Within PBEsol on r²SCAN geometries, C on P's site at the antiphase boundary on (110) in InP (space group F-43m) (after sliding sideways from the ideal structure, charge -1) (remark: not checked against measurements; the reference site may not be converged) is found to have a ΔE$_{seg}$ (site adjacent to the fault plane, nearest position, negative = segregation favored) of -0.232 eV. Within RPBE on r²SCAN geometries, P solute atom at an Ru lattice site near the I2 SF on (0001) of Ru (space group P6$_3$/mmc) (remark: not checked against measurements) is found to have a ΔE$_{seg}$ (site adjacent to the fault plane, nearest position, negative = segregation favored) of -0.380 eV. Within PBEsol on rescaled r²SCAN geometries (VASP), interstitial Fe at the extrinsic stacking fault on (111) in Si (space group Fd-3m) (charge 0) (remark: not checked against measurements) is found to have a segregation energy at the most favorable site in or next to the fault (negative if bound) of -0.224 eV. Within DFT-r2SCAN, Ga substituting for Mo at the unstable stacking fault for 1/2[1-11] slip on (110) in Mo (space group Im-3m) (remark: not checked against measurements) is found to have a ΔE$_{seg}$ (site adjacent to the fault plane, nearest position, negative = segregation favored) of -0.596 eV and a Δγ per 1% of sites (dilute random solution estimate) of -23.3 mJ/m². Rh on Cu's site at the intrinsic stacking fault on (111) in Cu (space group Fm-3m) was studied in RPBE on r²SCAN geometries (remark: not checked against measurements), where its ΔE$_{seg}$ (site adjacent to the fault plane, nearest position, negative = segregation favored) equals 0.021 eV and its segregation energy at the lowest-energy site near the fault (negative = bound) equals -0.006 eV. Within HSE06 on r²SCAN geometries (VASP), Mg_In at the ISF on the (111) plane in InSb (indium antimonide) (space group F-43m) (in the q = -1 charge state) (remark: not checked against measurements; uncertain by about 0.005 eV from the potential step across the fault) is found to have a dopant segregation energy at the site closest to the fault plane, taken from the side of the polar fault with the lower dopant energy, negative values meaning segregation is favored of -0.003 eV and a minimum segregation energy over sites near the planar fault, for the side of the polar fault on which the defect has the lower energy, negative if bound to the fault of -0.012 eV. Within HSE06 on r²SCAN geometries, As_C at the (110) APB in C1 Si1 (space group F-43m) (with an in-plane translation away from the ideal structure, q = +1) (remark: not checked against measurements; the reference site may not be converged) is found to have a ΔE$_{seg}$ (site adjacent to the fault plane, nearest position, negative = segregation favored) of -1.458 eV. Within RPBE on r²SCAN geometries, S_Pt at the ISF on the (111) plane in Pt (space group Fm-3m) (remark: not checked against measurements; a lower structure may be missing; may be too low, as whole planes slid) is found to have a ΔE$_{seg}$ (site adjacent to the fault plane, nearest position, negative = segregation favored) of -0.707 eV. Within PBEsol on rescaled r²SCAN geometries (VASP), P on Ge's site at the coherent twin boundary on (111) in Ge (space group Fd-3m) (charge 0, with its carrier, as in a heavily doped crystal) (remark: not checked against measurements) is found to have a ΔE$_{seg}$ (site adjacent to the fault plane, nearest position, negative = segregation favored) of -0.029 eV and a segregation energy at the lowest-energy site near the fault (negative = bound) of -0.029 eV. Within PBEsol on rescaled r²SCAN geometries (VASP), Cd_Ga at the (111) CTB in GaP (gallium phosphide) (space group F-43m) (rotational twin, defect charge q = -1) (remark: not checked against measurements; uncertain by about 0.005 eV from the potential step across the fault) is found to have a dopant segregation energy at the site closest to the fault plane, taken from the side of the polar fault with the lower dopant energy, negative values meaning segregation is favored of -0.020 eV. Within BEEF-vdW on rescaled rev-vdW-DF2 geometries, a single C-for-Ir substitution 0.6 Å under the terminating Si plane of IrSi(011) (b < a < c setting, C relaxes off-site) (remark: the same calculation in rev-vdW-DF2 missed its lab check on pure metals; reference state: a whole plane shifted sideways, so it may depend on the slab's size) is found to have a segregation energy E$_{seg}$ with respect to the same type of site at a depth of 3.5 Å (negative if this site is favoured) of -0.22 eV. Within RPBE on rescaled rev-vdW-DF2 geometries, a single Cl-for-Si substitution 0.4 Å under the terminating Sc plane of ScSi(010) (axes c < a < b, Cl relaxes off the site) (remark: the same calculation in rev-vdW-DF2 missed its lab check on pure metals; reference state: run without spin, though it may be magnetic) is found to have a segregation energy E$_{seg}$ with respect to the same type of site at a depth of 5.4 Å (negative if this site is favoured) of -2.26 eV. Within RPBE on rescaled rev-vdW-DF2 geometries, Cl_Mo defect 1.7 Å beneath the Si-terminated hexagonal MoSi$_2$(10-11) surface (Cl displaced from the lattice site after relaxation) (remark: the same calculation in rev-vdW-DF2 missed its lab check on pure metals; a host atom moved far off its site; metastable, as a structure with a displaced host atom lies lower; reference state: a host atom moved far off its site) is found to have a segregation energy E$_{seg}$ with respect to the same type of site at a depth of 4.6 Å (negative if this site is favoured) of -3.66 eV. Within PBEsol on rescaled r²SCAN geometries (VASP), Pt_Au at the ISF on the (111) plane in Au (space group Fm-3m) (remark: not checked against measurements) is found to have a ΔE$_{seg}$ (site adjacent to the fault plane, nearest position, negative = segregation favored) of 0.062 eV and a segregation energy at the lowest-energy site near the fault (negative = bound) of 0.007 eV. In in place of one Co atom 3.0 Å below the Co/Si-terminated CoSi(100) surface was studied in RPBE on rescaled rev-vdW-DF2 geometries (remark: the same calculation in rev-vdW-DF2 missed its lab check on pure metals; metastable, as a structure with a displaced host atom lies over 1 eV lower), where its segregation energy E$_{seg}$ with respect to the same type of site at a depth of 4.3 Å (negative if this site is favoured) equals -0.61 eV. Ni substituting for Rh at the unstable stacking fault for 1/6[11-2] slip on (111) in Rh (space group Fm-3m) was studied in PBEsol on r²SCAN geometries (remark: not checked against measurements; this method finds another magnetic state), where its ΔE$_{seg}$ (site adjacent to the fault plane, nearest position, negative = segregation favored) equals -0.093 eV.